First-principles data

compound	symmetry	system	functional	remark	result	experiment
MgTi₂O₄ spinel	Fd3̄m	-2.4% biaxial strain in the (111) plane	PBEsol	-	calculated band gap 0.00 eV	-
Cu₃AuSn₆	R3̄m	-2% uniaxial strain along [0001]	HSE06	-	volume 21.6 Å³/atom	-
simple hexagonal silicon	-	-	HSE03	-	calculated band gap 0.00 eV	Si (diamond, Fd-3m): band gap = 1.11 eV (298 K)
Pd₆Au₅In	P2/m	-	HSE06	-	volume 16.4 Å³/atom	-
2H-vanadium disulfide	-	-	rev-vdW-DF2	-	bulk modulus 51 GPa	-
AuBiO₂	P6₃/mmc	-	PBEsol	-	energy of formation -0.73 eV/atom	-
Sc₂Zn₅Pb	Amm2	-	MACE-MPA-0 (machine-learned potential)	doubtful: it relaxed to a cell whose proportions differ from the given one's by over 8%; without LO-TO splitting	top optical phonon 203 cm-1	-
Ti₂Ni₄ZnAl	P3̄m1	-	optB88-vdW	-	density of states within about 0.2 eV of the Fermi level 0.836 states/eV per atom	-